Computed values

crystal	case	theory	minimum Cu–O_carboxyl bond distance [Å]	greatest interatomic distance between copper and a carboxyl oxygen bonded to it [Å]	shortest Cu–O(aqua) bond length [Å]	maximum Cu–O distance to coordinated water [Å]
[Cu(C₂H₃O₂)₃(H₂O)₂]⁻ dissolved in water	square pyramidal, doublet, ligand bound by 3 carboxyl O; ligand, in any protonation state: acetate	B3LYP-D4/C-PCM with no outer waters	1.987	1.996	2.006	2.330